{"formula": "BiReO4", "sg": "Cmcm, No. 63", "xc": "r²SCAN", "crystal density [g cm⁻³]": 9.57, "decomposition energy (negative if stable) [meV/atom]": 3, "energy of cohesion [eV atom⁻¹]": 5.11, "N(EF) [per eV per atom]": 0.17}
{"formula": "Co2PdTa4Se12", "sg": "C2/m, No. 12", "xc": "r2SCAN+rVV10", "crystal density [g cm⁻³]": 7.75, "energy of cohesion [eV atom⁻¹]": 4.99, "N(EF) [per eV per atom]": 0.05}
{"formula": "PaPt3", "sg": "Pm-3m, No. 221", "xc": "r²SCAN", "crystal density [g cm⁻³]": 18.73, "decomposition energy (negative if stable) [meV/atom]": 176, "energy of cohesion [eV atom⁻¹]": 6.77, "N(EF) [per eV per atom]": 1.45}
{"formula": "Cs2K2Ge3Ta2SiO15", "sg": "P1", "xc": "r²SCAN", "crystal density [g cm⁻³]": 4.75, "decomposition energy (negative if stable) [meV/atom]": 41, "energy of cohesion [eV atom⁻¹]": 5.54}
{"formula": "Cu8SnS6", "sg": "Pmn2_1, No. 31", "xc": "r²SCAN", "crystal density [g cm⁻³]": 4.92, "decomposition energy (negative if stable) [meV/atom]": 122, "energy of cohesion [eV atom⁻¹]": 3.67}
{"formula": "Sc3B2CHF", "sg": "P3m1, No. 156", "xc": "r²SCAN", "crystal density [g cm⁻³]": 3.55, "decomposition energy (negative if stable) [meV/atom]": 103, "energy of cohesion [eV atom⁻¹]": 5.72, "N(EF) [per eV per atom]": 0.16}
{"formula": "Mn2Cr5SbO12", "sg": "P-1, No. 2", "xc": "r2SCAN+U", "crystal density [g cm⁻³]": 5.41, "decomposition energy (negative if stable) [meV/atom]": 63}
{"formula": "lead-tin yellow type I (Pb2SnO4)", "sg": "P4_2/mbc, No. 135", "xc": "r²SCAN", "crystal density [g cm⁻³]": 8.06, "decomposition energy (negative if stable) [meV/atom]": -24, "energy of cohesion [eV atom⁻¹]": 4.43}
{"formula": "BeV2F12", "sg": "P2_1, No. 4", "xc": "r2SCAN+U+rVV10", "crystal density [g cm⁻³]": 3.44, "decomposition energy (negative if stable) [meV/atom]": 48}
{"formula": "Hf2GeTe2", "sg": "R-3m, No. 166", "xc": "r2SCAN+D4", "crystal density [g cm⁻³]": 8.75, "decomposition energy (negative if stable) [meV/atom]": 11, "N(EF) [per eV per atom]": 0.25}
{"formula": "Y3Pa3Ge2Si9", "sg": "Pmma, No. 51", "xc": "r²SCAN", "crystal density [g cm⁻³]": 6.78, "decomposition energy (negative if stable) [meV/atom]": 21, "energy of cohesion [eV atom⁻¹]": 5.39, "N(EF) [per eV per atom]": 0.69}
{"formula": "copper dioxide", "sg": "Pnnm, No. 58", "xc": "r2SCAN+U+rVV10", "crystal density [g cm⁻³]": 5.45, "decomposition energy (negative if stable) [meV/atom]": 158}
{"formula": "Pt3Hg2Se", "sg": "I4/mmm, No. 139", "xc": "r²SCAN", "crystal density [g cm⁻³]": 15.59, "decomposition energy (negative if stable) [meV/atom]": 198, "energy of cohesion [eV atom⁻¹]": 3.42, "N(EF) [per eV per atom]": 0.46}
{"formula": "Pr2PdHfO7", "sg": "Imma, No. 74", "xc": "r²SCAN", "crystal density [g cm⁻³]": 7.62, "decomposition energy (negative if stable) [meV/atom]": 12}
{"formula": "Ca2Tl3InN", "sg": "R3m, No. 160", "xc": "r²SCAN", "crystal density [g cm⁻³]": 7.79, "decomposition energy (negative if stable) [meV/atom]": 62, "energy of cohesion [eV atom⁻¹]": 2.96, "N(EF) [per eV per atom]": 0.33}
{"formula": "rocksalt scandium(III) nitride", "sg": "Fm-3m, No. 225", "xc": "r²SCAN", "crystal density [g cm⁻³]": 4.30, "energy of cohesion [eV atom⁻¹]": 6.59, "lab value": "density = 4.21 g/cm³ (B1), cohesive energy = 6.7 eV per atom (rock-salt)"}
{"formula": "ThCu4Cd", "sg": "F-43m, No. 216", "xc": "r²SCAN", "crystal density [g cm⁻³]": 10.24, "decomposition energy (negative if stable) [meV/atom]": 4, "energy of cohesion [eV atom⁻¹]": 3.93, "N(EF) [per eV per atom]": 0.09}
{"formula": "Cs6ICl5", "sg": "P4/mmm, No. 123", "xc": "r2SCAN+rVV10", "crystal density [g cm⁻³]": 4.23, "decomposition energy (negative if stable) [meV/atom]": 13, "energy of cohesion [eV atom⁻¹]": 3.30}
{"formula": "magnesium orthotellurate", "sg": "C2/c, No. 15", "xc": "r²SCAN", "crystal density [g cm⁻³]": 4.44, "energy of cohesion [eV atom⁻¹]": 4.75, "lab value": "Mg3TeO6 (R-3): density = 4.45 g/cm³ (single crystal, X-ray density, X-ray diffraction)"}
{"formula": "NiAs-type scandium monotelluride", "xc": "r2SCAN+rVV10", "crystal density [g cm⁻³]": 5.64, "decomposition energy (negative if stable) [meV/atom]": -15, "energy of cohesion [eV atom⁻¹]": 4.70, "N(EF) [per eV per atom]": 0.68, "lab value": "density = 5.65 g/cm³ (hexagonal, 298 K)"}
{"formula": "TaMoC", "sg": "P-3m1, No. 164", "xc": "r²SCAN", "crystal density [g cm⁻³]": 12.19, "decomposition energy (negative if stable) [meV/atom]": 63, "energy of cohesion [eV atom⁻¹]": 7.47, "N(EF) [per eV per atom]": 0.37}
{"formula": "BaSn2Bi", "sg": "R-3m, No. 166", "xc": "r2SCAN+rVV10", "crystal density [g cm⁻³]": 7.46, "decomposition energy (negative if stable) [meV/atom]": 17, "energy of cohesion [eV atom⁻¹]": 3.46, "N(EF) [per eV per atom]": 0.42}
{"formula": "KAlSi", "sg": "P4/nmm, No. 129", "xc": "r²SCAN", "crystal density [g cm⁻³]": 2.09, "decomposition energy (negative if stable) [meV/atom]": -60, "energy of cohesion [eV atom⁻¹]": 3.19, "N(EF) [per eV per atom]": 0.15}
{"formula": "BaPtAl3", "sg": "I4mm, No. 107", "xc": "r²SCAN", "crystal density [g cm⁻³]": 6.20, "decomposition energy (negative if stable) [meV/atom]": 99, "energy of cohesion [eV atom⁻¹]": 4.35, "N(EF) [per eV per atom]": 0.48}